Crystal  Space group  System  Functional  Remark  Result
amorphous InGaZnO4 (a-InGaZnO4)  -  O atom (bonded to 1 In, 2 Ga and 1 Zn; 3.62 Å from the defect) at interstitial H (charge +1; as a hydroxyl; nearest metals Ga at 2.3 Å, Zn at 2.6 Å, In at 2.8 Å, In at 2.9 Å and In at 3.0 Å)  HSE06 on r2SCAN geometries  such values missed their lab check; a learned potential made the glass; includes a lasting rearrangement of the glass; the sign means little, as η is near 1  ¹⁷O quadrupolar coupling constant C_Q 2.70 MHz
transition state of the gas-phase ligand exchange WOCl4 + SiH3N(CH3)2 → WO(N(CH3)2)Cl3 + SiH3Cl  -  S = 0 pathway  ωB97X-D3(BJ)  -  bond-breaking W···Cl distance 2.65 angstrom; Mayer bond order for the W-Cl bond being cleaved 0.42; bond-breaking Si···N distance 2.18 angstrom; Mayer bond order for the Si-N bond being cleaved 0.44; forming W–N bond length 2.09 angstrom; W–N Mayer bond order (forming bond) 0.72
the gas-phase dissociative ionization e⁻ + CF3CHF → C2HF3 + F⁺ + 2 e⁻  -  parent molecule: 1,2,2,2-tetrafluoroethyl radical  CCSD(T)//ωB97X-D3(BJ)  not checked against measurements  thermochemical onset at 0 K 20.18 eV
Fe_W defect in a free-standing 2H-WS2 monolayer  -  -  dielectric-dependent range-separated hybrid r2SCAN  such values missed their lab check  charge-state transition level (+1/0) referenced to the VBM 0.56 eV; charge-state transition level (+1/0) under the CBM 2.37 eV; ε(+1/0) vs. vacuum -5.88 eV; charge-state transition level (0/-1) referenced to the VBM 1.78 eV; charge-state transition level (0/-1) under the CBM 1.15 eV; ε(0/-1) vs. vacuum -4.65 eV
parallel bilayer of GaSe-type AlTe on InSe sliding from AbbA BccB to AbbA CaaC stacking  -  site letters run upward, cations lowercase and anions uppercase, layers constrained to equal in-plane lattice constants  LDA  not checked against measurements  peak interlayer shear stress (out of AbbA BccB stacking) 330 MPa
Cl-terminated Si0.5Ge0.5(100)-(2×1) with one Cl per dimer atom  -  etch step (*Ge)2SiCl2 + HCl(g) → (*Ge)SiCl3 + *GeH (HCl breaking the Si-Ge back bond; once the site has reacted with 1 HCl), at the Si atom initially bonded to two Cl (2.05, 2.07 Å) and two Ge (2.40, 2.41 Å), 2.41 Å bond cleaved, 1.22 nm² surface cell  r2SCAN+rVV10  includes the strain of a crowded layer; one random arrangement of the alloy  transition-state shift in the cell's outward dipole moment, referenced to the surface before the step -0.01 e Å; Hirshfeld charge of the reacting Ge in the TS 0.04 e; Hirshfeld charge of the reacting Si in the TS 0.21 e; Hirshfeld charge of the reacting Cl in the TS -0.04 e; Hirshfeld charge of the reacting H in the TS -0.01 e
a-Si3N4 with an areal density of 4.3 per nm² for NH2 and 4.3 per nm² for NH  -  reaction N-H* + BuCHCH2 → N-(BuCHCH2·H)* (BuCHCH2 = 1-hexene), cell footprint 1.16 nm², gas pressure set to 10 Pa  transition-state theory on ωB97M-V//r2SCAN+rVV10  r2SCAN+rVV10 missed its lab check on sticking probabilities; its edge-sharing tetrahedra may be unusually reactive; one patch of a glass that a learned potential made; the slab has a lower form  Arrhenius activation energy of the surface reaction starting from the adsorbed state at 250 °C 2.32 eV; decadic logarithm of the rate coefficient in s⁻¹ for reaction out of the adsorbed state at 250 °C -12.0; log10 of the reverse rate constant in s⁻¹ at 250 °C -13.0; base-10 logarithm of the reactive sticking coefficient, 250 °C -22.8
gas-phase dissociative electron attachment e⁻ + Ni(OH)(Me-amd) → Ni(Me-amd) + OH⁻  -  Me-amd: N,N'-dimethylacetamidinato  ωB97M-V//ωB97X-D3(BJ)  not checked against measurements  thermochemical onset at 0 K 2.17 eV
bare W(110) slab  -  reaction nPrCOOH → C4H7O2* + H* (by C-H scission; nPrCOOH = butanoic acid), surface cell area 1.13 nm²  r2SCAN+rVV10  -  C–H separation at the saddle point for the bond that breaks 1.52 angstrom; lower bound on the imaginary frequency along the reaction coordinate at the transition state 950 cm⁻¹
O2 on Ru(0001)  -  -  optB88-vdW//rev-vdW-DF2  the same calculation in rev-vdW-DF2 missed its lab check on binding energies; some starts fell apart, so it may be short-lived  harmonic free energy of adsorption at 10 Pa and 200 °C 0.13 eV; harmonic free energy of adsorption at 10 Pa and 300 °C 0.36 eV; harmonic free energy of adsorption at 10 Pa and 400 °C 0.59 eV
thermally activated (plasma-free) ALD of Mo3Si on Mo3Si(110) with Si termination, half-cycles in the order MoCl4, SiH4  -  doses: 10 Pa for 2 s then 100 Pa for 10 s, with 5 s purges  a mean-field microkinetic model on RPBE//rev-vdW-DF2 (worse than guessing on published processes)  this model missed its lab check; some by-products' volatility is assumed; self-limited growth, off the film's composition; the amount may depend on the film's assumed reach  net Mo deposition per ALD cycle at 200 °C 8.6 atoms/nm²; net Si deposition per ALD cycle at 200 °C 17 atoms/nm²; net Mo deposition per ALD cycle at 300 °C 9.5 atoms/nm²; net Si deposition per ALD cycle at 300 °C 19 atoms/nm²; net Mo deposition per ALD cycle at 400 °C 9.1 atoms/nm²; net Si deposition per ALD cycle at 400 °C 18 atoms/nm²
alpha-quartz silicon dioxide  -  B–Mg defect pair (B_Si–Mg_Si), charge -2, spin 1/2, about C1 symmetry, nucleus: O with 1 B at 1.47 Å and 1 Mg at 2.00 Å, with the most spin  DD-PBE0 on HSE06 geometries  -  isotropic ¹⁷O HFCC -60.5 MHz; electron–nuclear dipolar coupling constant T for ¹⁷O (A∥ = A_iso + 2T) -138 MHz; ¹⁷O quadrupolar coupling constant CQ -15.5 MHz; Voronoi spin population of the atom 0.928 electrons
HfCl4/InP(110) adsorption system with a bare substrate  -  not dissociated, surface concentration 0.68E14 cm-2  RPBE-D3//r2SCAN+rVV10  the same calculation in r2SCAN+rVV10 missed its lab check  E_ads (negative for stable adsorption) -1.13 eV
bixbyite indium sesquioxide  -  In-site Ni (Ni_In), charge 0, spin 1/2, on the In site with 6 O at a mean 2.18 Å, about Ci symmetry, nucleus: In with 6 O at 2.13 to 2.24 Å, 3.27 Å from the atom with the most spin, mean of 2 alike  DD-PBE0 on HSE06 geometries  -  quadrupolar coupling constant CQ of ¹¹⁵In 137 MHz; Voronoi spin population of the atom 0.001 electrons
gas-phase reaction [GaMeCl2]2 → 2 GaMeCl2  -  -  a collision-limit estimate on ωB97M(2)//PBE0-D3(BJ)  not checked against measurements  upper bound on log10(k∞/s⁻¹) at 200 °C 8.0; upper bound on log10(k∞/s⁻¹) at 300 °C 9.9; upper bound on log10(k∞/s⁻¹) at 400 °C 11.3
Si in place of Ru at the Σ = 9 (221) symmetric tilt grain boundary (tilt axis [1-10]) in CsCl-type RuAl  -  area per solute atom of 0.80 nm²  PBEsol  not checked against measurements  free-surface minus interface segregation energy per solute atom (Rice-Wang, negative = embrittling), with the most stable site on either fracture surface -1.33 eV
gaseous HfH(NMe2)3  -  name: tris(dimethylamido)hydridohafnium  ωB97X-D3(BJ)  -  Hirshfeld charge of the hafnium atom 0.61 e; Hirshfeld charge of the lone H atom attached to the central Hf atom -0.22 e; net Hirshfeld charge of each dimethylamido group -0.13 e
monoclinic zirconium oxide  #14  Ta in an interstitial position (Ta_i)  DD-RSH-CAM  a lower state may be missing; an unsure finite-size correction; this method missed its lab check on levels  FWHM at room temperature of the luminescence from electron capture by a centre of charge +5 0.69 eV
wurtzite Al0.75Sc0.25N with Ga on 16.7% of the cation sites  -  (0001) film at -3% biaxial strain, one quasi-random Al28Sc12Ga8N48 cell, single domain  r2SCAN+rVV10  this method missed its lab check  d33,f along the film normal 3.55 pm/V
clean Si(001)-2×1, strained by +1.5% in its plane  -  reaction Al (adatom) + Si (top layer) → Al (top layer) + Si (adatom) (incorporation of an adatom), 2.44 nm² cell  r2SCAN+rVV10  includes a change in the dimers' buckling and spins  average bond length between the Al adatom and the host atoms 2.58 angstrom; average Al–substrate bond length for Al incorporated in the top layer 2.42 angstrom
unmodified gold (111)  -  ordered monolayer of the thiol C18H38S (R-SH → RS* + ½ H2, R = octadecyl), 3.92 molecules per square nanometre, with 2 in the computational cell  rev-vdW-DF2  this kind of calculation missed its lab check; without the metal adatoms that real thiolates bind; such tilts were far too large; without the herringbone reconstruction  mean θ_tilt (tail axis to surface normal) 48 °
Pb2ZrTiO6  R3m  interstitial Cr  r2SCAN with HSE06 band edges  a lower state may be missing; less sure for a partly filled d or f shell; the host's gap is unsure  charge-state transition level (+5/+4) referenced to the VBM 0.56 eV; charge-state transition level (+5/+4) under the CBM 3.31 eV; charge-state transition level (+4/+3) referenced to the VBM 0.97 eV; charge-state transition level (+4/+3) under the CBM 2.91 eV; charge-state transition level (+3/+2) referenced to the VBM 1.94 eV; charge-state transition level (+3/+2) under the CBM 1.94 eV
gaseous MoCp(NO)⁻  -  quartet, anion of: (cyclopentadienyl)(nitrosyl)molybdenum  ωB97X-D3(BJ)  -  shortest distance from the central molybdenum atom to a ligand carbon atom 2.461 angstrom; longest Mo–C distance from the central atom to a ligand 2.489 angstrom; Mo–N interatomic distance 1.750 angstrom; θ(Cp-Mo-N) 152 °
[Ti(OH)4(H2O)2](aq) + HCO3⁻(aq) + H⁺(aq) ⇌ [Ti(HCO3)(OH)3(H2O)2](aq) + H2O  -  ligand, in any protonation state: carbonate  ωB97M-V/SMD//B3LYP-D4 with 12 explicit outer waters  not checked against measurements, and ωB97M-V/SMD's mean absolute error on binding constants is 1.8 log units  log K at 25 °C 11.6; ΔrG° at 25 °C -66.3 kJ mol⁻¹